Q: What does vdW-DF2 give for the (010) surface of Cd3HgS3Se (No. 8) (thickness t = 10.4 Å)?
A: The conduction band minimum below the vacuum level is 4.98 eV.

Task: estimate the HSE06 result for the (110) surface of BiCaIO2 (No. 63) (thickness t = 15.7 Å).
Answer: conduction band minimum below the vacuum level 2.01 eV

Task: estimate the PBEsol result for the (11-20) surface of FrLuS2 (No. 194) (thickness t = 6.0 Å).
Answer: conduction band minimum below the vacuum level 2.04 eV

Q: What does optB88-vdW give for the (010) surface of α-dirubidium telluride (No. 62) (thickness t = 8.2 Å)?
A: The conduction band minimum below the vacuum level is 2.29 eV.
In experiments on Rb2Te (phase not stated), the electron affinity is 0.5 eV.

Task: estimate the PBEsol result for an ultrathin sheet of Mo3S5Te (remark: doubtful).
Answer: conduction band minimum below the vacuum level 3.65 eV

Task: estimate the r2SCAN+rVV10 result for an ultrathin sheet of At2Pb (No. 186) (1L nanosheet).
Answer: conduction band minimum below the vacuum level 3.71 eV

Q: What does SG4 give for the (010) surface of BaO6Sr5 (No. 12) (thickness t = 16.5 Å)?
A: The conduction band minimum below the vacuum level is 1.16 eV.

Task: estimate the r2SCAN result for a sheet of WMo4S10 (Cm) (1 layer).
Answer: conduction band minimum below the vacuum level 4.31 eV